Formula & Space group & Case & Theory & Remark & Result & expt. \\
\hline
2H-molybdenum disulfide & - & point defect Nb$_{\mathrm{Mo}}$, 1 in 8 & PBE+D3(BJ) & - & lattice constant a 3.175 Å; lattice parameter c 11.91 Å; average distance from the impurity site to the 6 nearest atoms 2.430 Å; ΔV/V (per-atom volumes) 0.356 % & - \\
tetragonal ZrHfGe$_{2}$S$_{2}$ & P4mm & neutral point defect Va$_{\mathrm{Zr}}$, 24-atom cell, from the pure elements & PET-MAD-S 1.6 (machine-learned potential) & - & ΔE$_{f}$ 3.90 eV & - \\
rock-salt SnSe & Fm-3m & (001) surface, 15.0 Å film & SCAN & - & calculated E$_{gap}$ 0.20 eV & bulk SnSe (phase not stated): band gap 0.9 eV (indirect, bulk) \\
Li4MgHg2Ge & R3m & (11-20) surface, 11.4 Å film & vdW-DF & doubtful: it includes the strain energy of another functional's geometry & surface energy γ 0.77 J m-2 & - \\
SnGeSiN4 & Pm & neutral Ge vacancy (site 1 of 2), 28-atom cell, from the pure elements & PET-OMat-S (machine-learned potential) & - & ΔE$_{f}$ 8.45 eV & - \\
monoclinic Al$_{4}$SiO$_{8}$ & C2/m & - & PBEsol & - & aggregate shear-wave velocity V$_{S}$ 5.587 km s⁻¹; Debye temperature Θ$_{D}$ from the average sound velocity 870.3 K & - \\
monoclinic SeS$_{2}$ (selenium disulfide) & C2 & - & MACE-MPA-0+D3(BJ) (machine-learned potential) & doubtful: it relaxed to a cell whose proportions differ from the given one's by over 8% & cell volume per atom 27.2 A^3/atom & - \\
orthorhombic GeSiO$_{4}$ & Cmmm & neutral point defect Va$_{\mathrm{Ge}}$, 24-atom cell, from the pure elements & revPBE & doubtful: it includes the strain energy of another functional's geometry & ΔE$_{f}$ 9.11 eV & - \\
rhombohedral Al$_{4}$AsSb$_{3}$ & R3m & under +3% of biaxial strain in the (0001) plane ({111} on the underlying cubic axes) & r²SCAN & - & calculated largest energy gap near the Fermi level 0.547 eV; calculated energy separation between the highest filled and lowest empty states 0.547 eV & - \\
rhombohedral TiScN$_{2}$ & R-3m & neutral point defect Va$_{\mathrm{Sc}}$, 28-atom cell, from the pure elements & PBEsol & - & ΔE$_{f}$ 4.73 eV & - \\
orthorhombic W$_{2}$S$_{3}$Se & Pmm2 & neutral point defect Va$_{\mathrm{W}}$ (site 4 of 4), 24-atom cell, from the pure elements & r²SCAN & doubtful: it includes the strain energy of another functional's geometry & ΔE$_{f}$ 5.84 eV & - \\
MgZnO2 & P3m1 & (11-20) surface, 4.9 Å film & PBE+D3 & - & valence band maximum below the vacuum level 5.71 eV & - \\
rhombohedral MnCo & R-3m & (10-10) slab, 4.2 Å film & PET-OMat-S (machine-learned potential) & - & surface energy γ 2.68 J m-2 & - \\
lautite (CuAsS) & Pnma & (001) slab, 10.7 Å film & PBEsol & - & E$_{vac}$ − E$_{F}$ 4.87 eV & - \\
TaAsP & C2/m & (100) surface, 12.1 Å film & HSEsol & - & calculated E$_{gap}$ 0.00 eV & - \\
trigonal Ga$_{3}$InSe$_{3}$S & P3m1 & point defect Pb$_{\mathrm{In}}$, under +2% of biaxial strain in the (0001) plane (on the ordered crystal's own axes), 1 in 4 & r2SCAN+rVV10 & doubtful: the moment doesn't fit the electron count, so bands are partly filled on this k-mesh & total spin moment m$_{s}$ of the cell 0.683 μB; largest local spin magnetic moment μ$_{spin}$ 0.112 μB & - \\